Task: estimate the rev-vdW-DF2 result for the reaction MoCp2Cl2* → MoCp2Cl* + Cl* on Mo(110) precovered with 11.4 Si per nm² (1.75 nm² cell) (remark: this method missed its lab check on clean surfaces' barriers; the surface itself rearranges).
Answer: activation energy from the adsorbed reactant 0.22 eV

Task: estimate the rev-vdW-DF2 on r²SCAN+rVV10 geometries result for the reaction Si-O + H2 → Si-H + H-O of one molecule with one Si-O bond in non-crystalline Hf$_{2}$Si$_{2}$O$_{5}$N$_{2}$ (local geometry of one bond chosen for a low-lying saddle point: length 1.64 Å, target Si attached to 3 O and 1 N, departing O attached to 1 Si and 2 Hf at 90° and 138° relative to the bond) (remark: barely checked against measurements; a learned potential made the glass; other bonds change too; probably about 0.2 eV too low, to judge by coupled cluster on molecules; the search is unsure in glasses with a metal; the attacked bond doesn't fully break).
Answer: ΔE‡ (relative to the separated gas molecule and glass) 1.43 eV and E$_{TS}$ − E(lowest state of the molecule beside the bond) 1.37 eV

Task: estimate the optB88-vdW//rev-vdW-DF2 result for atomic hydrogen on the Ni-terminated (100) surface of δ-Ni$_{2}$Si (lattice axes b < a < c), precovered with 1.9 Cl atoms per nm² (slab cell with a surface area of 1.05 nm²) (remark: the same calculation in rev-vdW-DF2 missed its lab check on clean surfaces).
Answer: energy of formation from H$_{2}$(g) -0.14 eV and shift in adsorption energy vs. the clean surface (positive if weaker) 0.08 eV

Q: What does HSE06 on r²SCAN geometries give for a Zn atom (bonded to 4 O and 1 H; to 4 O without the defect; 1.87 Å from the defect) at an O vacancy with one H 2.4 Å away (charge -1; as H on metal; the missing O was bonded to 2 In and 2 Zn; the metals nearest to the vacant site are In at 1.8 Å, Zn at 2.2 Å, In at 2.4 Å, Zn at 2.4 Å and Zn at 3.5 Å) in amorphous In-Zn oxide (In:Zn = 1:2) (remark: such values missed their lab check; a learned potential made the glass; it may ionize in a larger cell; metals trap two of the electrons, and in HSE06 such forms are almost never as stable as charge +1)?
A: The QCC C_Q for Zn-67 is -18.2 MHz.

Q: What does r²SCAN ΔSCF on r²SCAN+rVV10 geometries give for a surface O atom (bonded to Hf, and to Hf of the adsorbate; 0.6 Å above the adsorbate-free surface's top heavy atom) beside the adsorbed product of the step Hf(NMe2)3* → Hf(NMe2)2* + NMe2* (earlier: Hf(NMe2)4 dissociates at its bond to NMe2) on bare m-HfO$_{2}$($\bar{1}$11) surface (adsorbate coverage of 0.76 per nm²) (remark: its lab check passed, but had no case like this; the product may have lower forms)?
A: The O 1s core-level binding energy (CLBE, from the surface's pre-adsorption vacuum level, aligned to one measured peak) is 534.86 eV, the O 1s binding energy shift relative to the substrate peak is -0.63 eV, the O 1s CLS in the initial-state approximation, relative to the substrate peak is -0.60 eV and the O 1s XPS shift due to final-state effects, measured from the substrate's own peak is -0.03 eV.

Task: estimate the r²SCAN+rVV10//rev-vdW-DF2 result for solid Pt(C9H12F6NO2)2 (C9H12F6NO2 has SMILES COCCN=C(C)CC([O-])(C(F)(F)F)C(F)(F)F) (hypothetical P$\bar{1}$ molecular crystal with the packing of its Pd counterpart, primitive cell with Z = 1) (remark: the same calculation in rev-vdW-DF2 missed its lab check on differences between like compounds).
Answer: electronic energy change on sublimation (no vibrational terms) 187.4 kJ mol⁻¹ and solid-to-gas enthalpy change at 298 K 181.6 kJ mol⁻¹

Q: What does CCSD(T)//ωB97X-D3(BJ) give for the gas-phase EI fragmentation PH$_{2}$(NiPr$_{2}$) + e⁻ → [PH(NiPr$_{2}$)]⁺ + H + 2e⁻ (remark: not checked against measurements)?
A: The thermodynamic energy threshold E$_{thr}$ at 0 K is 9.36 eV.

Task: estimate the LC-ωPBE-D3(BJ)/SMD//B3LYP-D4 result for HF$_{2}$⁻-induced cleavage of the Si-C bond of SiF$_{3}$-CH$_{2}$OH in water (cluster model of an as-deposited or plasma-treated low-k film) (3 additional explicit H₂O, etchant at 1 mol L⁻¹, associative reaction path) (remark: this method missed its lab check).
Answer: Gibbs energy of activation at 25 °C taken as the largest increase from the reactants or any preceding minimum 111.5 kJ mol⁻¹ and log10 of the per-bond transition state theory rate in s⁻¹ at 25 °C in 1 M etchant -6.7